[PBE] BAl3PSbAs2 (Amm2): hole eff. mass (directional harmonic avg.) = 0.210 m_0
[LAK] GaLiO2 (P4/mmm, #123): hole eff. mass (directional harmonic avg.) = 1.293 m_0
[PBEsol] Pb2KO6I (Fm-3m, #225) (remark: doubtful): hole eff. mass (directional harmonic avg.) = 2.260 m_0
[revPBE] NbInBa2O6 (P4/mmm, #123), +1% isotropic strain within the (001) plane (remark: doubtful): hole eff. mass (directional harmonic avg.) = 0.655 m_0
[PBEsol] Ge5Si3 (P3m1, #156) (remark: doubtful: the gap is so narrow that the bands may be inverted): hole eff. mass (directional harmonic avg.) = 0.102 m_0
[PBEsol] Al6Sb5As (Pm, #6), +1.5% [100] uniaxial strain: hole eff. mass (directional harmonic avg.) = 0.170 m_0, elastic strain energy = 1.582 meV per atom, σ (uniaxial, tension positive) = 1.210 GPa
[PBEsol] ScB4N5 (R3m, #160): hole eff. mass (directional harmonic avg.) = 0.747 m_0
[PBE+D3(BJ)] Sb4S3Se3 (Pm, #6), under uniaxial strain of +1% in the [010] direction, other dimensions fixed: hole eff. mass (directional harmonic avg.) = 0.517 m_0, elastic strain energy = 0.633 meV per atom, σ (uniaxial, tension positive) = 0.859 GPa
[LDA] AlInN2 (Cm, #8), +3% [100] uniaxial strain (remark: doubtful): hole eff. mass (directional harmonic avg.) = 0.487 m_0
[optB88-vdW] Bi2Cd2S4IBr (Cm, #8), +1.2% isotropic strain within the (001) plane: hole eff. mass (directional harmonic avg.) = 1.302 m_0
[PBE] CSiO4 (Cmmm, #65) (remark: doubtful): hole eff. mass (directional harmonic avg.) = 2.496 m_0
[rSCAN] InSe, 2D form, uniaxial strain εxx = +4%, x ∥ shortest lattice vector: hole eff. mass (directional harmonic avg.) = 0.657 m_0
[PBE] SrGe6N8 (Imm2), on the lattice of SrSi6N8: hole eff. mass (directional harmonic avg.) = 1.188 m_0
[PBE] Zr2BiKO6 (Pmm2, #25), +2.4% [010] uniaxial strain (remark: doubtful): hole eff. mass (directional harmonic avg.) = 1.918 m_0
[r²SCAN] PbSrTl2I6 (C2/m, #12), -3% isotropic strain within the (001) plane (remark: doubtful): hole eff. mass (directional harmonic avg.) = 0.661 m_0
[PBEsol] PbZrBa2O6 (Fm-3m, #225) (remark: doubtful): hole eff. mass (directional harmonic avg.) = 1.273 m_0
[LDA] Mg3ZnS4 (C2/m), +1.2% biaxial strain in the (010) plane: hole eff. mass (directional harmonic avg.) = 0.681 m_0
[PBEsol] GeHf3O8 (C2, #5), under +2.25% shear between [001] and [010] (remark: doubtful): hole eff. mass (directional harmonic avg.) = 1.903 m_0
[PBE] Ta2Li16N8O (R-3, #148), -0.75% isotropic strain within the (0001) plane: hole eff. mass (directional harmonic avg.) = 2.829 m_0, elastic strain energy = 0.650 meV per atom, average in-plane normal stress (+ tensile, − compressive) = -1.184 GPa
[GFN1-xTB (tight binding)] AlB3N4 (Amm2, #38), pressurized to 2 GPa (remark: doubtful): hole eff. mass (directional harmonic avg.) = 1.399 m_0
[r²SCAN] HgMg2Se2S (Cmc21, #36): hole eff. mass (directional harmonic avg.) = 0.512 m_0
[PBEsol] AlYN2 (P3m1, #156): hole eff. mass (directional harmonic avg.) = 1.637 m_0, modulus of rigidity (Hill average) = 40.48 GPa, Young's modulus (Voigt–Reuss–Hill average) = 110.8 GPa, elastic constant C11 = 204.7 GPa, elastic constant C12 = 90.86 GPa
[r²SCAN] AlRbPBr (Cc, #9) (remark: doubtful): hole eff. mass (directional harmonic avg.) = 2.236 m_0
[PBEsol] Na2Li2OI2 (I4/mmm) (remark: doubtful): hole eff. mass (directional harmonic avg.) = 0.940 m_0